Simulation summary

We ran GGA-PBEsol on the (10-10) surface of CoPtCu4 (space group P-3m1) (9.0 Å film) and found that its density of states within about 0.2 eV of the Fermi level is 0.711 states/eV per atom, its spin polarisation near the Fermi level is -39.08 % and its largest spin moment on one atom is 1.638 μB.
When a neutral tantalum vacancy defect in InO4Ta (space group Cmmm) (24-atom simulation cell) is calculated with r²SCAN, the calculated widest gap near the Fermi level is 2.950 eV and the calculated gap between filled and empty levels is 0.000 eV.
We ran rVV10 on GaInTe2 (space group P-3m1) and found that its density of states within about 0.2 eV of the Fermi level is 0.031 states/eV per atom.
When a neutral arsenic vacancy defect (site 2 of 3) in As3In6P2Sb (space group C2) (relative to the pure elements, supercell of 36 atoms) is calculated with r²SCAN+SOC (remark: doubtful: it includes the strain energy of another functional's geometry), the defect formation energy is 2.81 eV.
When calcium incorporated on the magnesium sublattice in MgTiZn (space group P4/nmm) (1-in-8 replacement) is calculated with r²SCAN, the substitution energy is 0.29 eV.
When InGa3P2Sb2 (space group P-4m2) is calculated with r²SCAN, the volume is 25.7 Å³/atom.
When the neutral oxygen self-interstitial in KO8S2V (space group R-3) (relative to the pure elements, supercell of 36 atoms) is calculated with HSE (remark: doubtful: it includes the strain energy of another functional's geometry), the defect formation energy is 1.80 eV.
When zirconium incorporated on the vanadium sublattice in α-O5V2 (space group Pmmn) (1-in-8 replacement) is calculated with r²SCAN, the net spin moment of the cell is 1 μB and the largest spin moment on one atom is 0.823 μB.